Simulation summary

ZrN (Fm-3m), in shear on (111) along [11-2], other stresses relaxed by GGA-PBEsol => true shear stress at a shear strain of 1.4% 2.51 GPa, true shear stress at a shear strain of 3.5% 6.36 GPa, true shear stress at a shear strain of 7% 12.9 GPa, true shear stress at a shear strain of 10.5% 19.0 GPa, true shear stress at a shear strain of 14% 24.7 GPa, true shear stress at a shear strain of 17.5% 29.5 GPa